We ran r²SCAN with HSE06 band edges on a MoIr/6H-SiC(000-1) Schottky junction (remark: this method failed its lab check) and found that its n-type Schottky barrier height is 0.75 eV and its p-type Schottky barrier height is 2.16 eV.
When Ag(111)/SrMoO4(112) is calculated with r²SCAN+rVV10 with HSE06 band edges, the n-type Schottky barrier height is 1.21 eV.
When Re(0001)/baddeleyite-structured ZrO2(001) is calculated with r²SCAN+rVV10 with HSE06 band edges, the n-type Schottky barrier height is 1.47 eV.
When a Pt2Si/Si(111) Schottky junction, with Er segregated at the interface is calculated with r²SCAN with HSE06 band edges (remark: this method failed its lab check; 4f levels left out), the n-type Schottky barrier height is 0.66 eV and the p-type Schottky barrier height is 0.46 eV.
When a CuSe2/BAs(001) Schottky junction is calculated with r²SCAN with HSE06 band edges (remark: this method failed its lab check), the n-type Schottky barrier height is 1.42 eV and the p-type Schottky barrier height is 0.34 eV.
We ran r²SCAN with HSE06 band edges on a Rh/β-Ga2O3(001) Schottky junction (remark: this method failed its lab check) and found that its n-type Schottky barrier height is 1.20 eV and its p-type Schottky barrier height is 2.99 eV.
We ran r²SCAN+rVV10 with HSE06 band edges on RuAl(110)/YF3(001) and found that its n-type Schottky barrier height is 4.16 eV.
We ran r²SCAN with HSE06 band edges on a NiAs/AlAs(001) Schottky junction (remark: this method failed a lab check: a barrier's change between two contacts on one III–V crystal; this method failed a lab check: a barrier's change between two nitrides or other such compounds on Si or Ge) and found that its n-type Schottky barrier height is 1.03 eV and its p-type Schottky barrier height is 0.97 eV.
When a VRh/GaN(000-1) Schottky junction is calculated with r²SCAN with HSE06 band edges (remark: this method failed its lab check), the n-type Schottky barrier height is 0.30 eV and the p-type Schottky barrier height is 2.85 eV.
When AuSn4(001) [Ccce]/Sm2O2S(0001) [P-3m1] is calculated with r²SCAN+rVV10 with HSE06 band edges (remark: this method failed a lab check: a barrier's change between two metals on one substrate; 4f levels left out), the n-type Schottky barrier height is 0.86 eV and the p-type Schottky barrier height is 3.07 eV.
We ran r²SCAN with HSE06 band edges on a Ru/CdTe(110) Schottky junction (remark: this method failed a lab check: a barrier's change between two contacts on one III–V crystal; this method failed a lab check: a barrier's change between two nitrides or other such compounds on Si or Ge) and found that its n-type Schottky barrier height is -0.03 eV and its p-type Schottky barrier height is 1.27 eV.
We ran r²SCAN+rVV10 with HSE06 band edges on Co(10-10) [P63/mmc]/K2HgO2(001) [I4/mmm] (remark: this method failed a lab check: a barrier's change between two metals on one substrate) and found that its n-type Schottky barrier height is 1.74 eV and its p-type Schottky barrier height is 1.55 eV.
When a Zr2Cu/H-terminated diamond(110) Schottky junction is calculated with r²SCAN with HSE06 band edges (remark: this method failed its lab check), the n-type Schottky barrier height is 4.60 eV and the p-type Schottky barrier height is 0.70 eV.
When VP4 on InAlAs2(110) is calculated with r²SCAN with HSE06 band edges (remark: this method failed its lab check), the n-type Schottky barrier height is 0.64 eV and the p-type Schottky barrier height is 0.72 eV.
We ran r²SCAN with HSE06 band edges on a Ni2B/4H-SiC(0001) Schottky junction (remark: this method failed its lab check) and found that its n-type Schottky barrier height is 1.16 eV and its p-type Schottky barrier height is 1.98 eV.
We ran HSE06 hybrid DFT on S substituting for Si at the TiSi(111)/Si(001) interface (2D concentration of 1.12×10¹⁴ atoms per cm²) (remark: a lone dopant may differ; an idealized interface; the same calculation in r2SCAN failed its lab check) and found that its electron injection barrier at the contact is 0.47 eV and its barrier height for hole injection from the contact is 0.68 eV.
When Zn on AlN(10-10) is calculated with r²SCAN with HSE06 band edges (remark: this method failed its lab check), the n-type Schottky barrier height is 2.62 eV and the p-type Schottky barrier height is 2.98 eV.
We ran r²SCAN with HSE06 band edges on a Zr2Ga/AlN(000-1) Schottky junction (remark: this method failed its lab check) and found that its n-type Schottky barrier height is 1.87 eV and its p-type Schottky barrier height is 3.74 eV.
In the lab, Ir on ZnO shows a Schottky barrier for electrons of 0.54 eV ((000-1) face, low defect density, no plasma clean, ideality factor 1.66, I-V). We ran r²SCAN+rVV10 with HSE06 band edges on Ir(001)/ZnO(11−20) and found that its n-type Schottky barrier height is 0.54 eV.
We ran r²SCAN with HSE06 band edges on a Mg/H-terminated diamond(100) Schottky junction (remark: this method failed its lab check) and found that its n-type Schottky barrier height is 4.74 eV and its p-type Schottky barrier height is 0.56 eV.
When an Er3Si5/Si(100) Schottky junction, with Sn segregated at the interface is calculated with r²SCAN with HSE06 band edges (remark: this method failed its lab check; 4f levels left out), the n-type Schottky barrier height is 0.31 eV and the p-type Schottky barrier height is 0.80 eV.
When I4/mmm TaNi2(110) on F-43m AlP(110) is calculated with r²SCAN+rVV10 with HSE06 band edges (remark: this method failed a lab check: a barrier's change between two metals on one substrate), the n-type Schottky barrier height is 0.69 eV and the p-type Schottky barrier height is 1.57 eV.
When Hf5Te4(100) [I4/m]/GdNbO4(010) [C2/c] is calculated with r²SCAN+rVV10 with HSE06 band edges (remark: this method failed a lab check: a barrier's change between two metals on one substrate; 4f levels left out), the n-type Schottky barrier height is 0.45 eV and the p-type Schottky barrier height is 4.74 eV.
We ran r²SCAN+rVV10 with HSE06 band edges on Os(0001)/CaSnO3(001) and found that its n-type Schottky barrier height is 0.89 eV.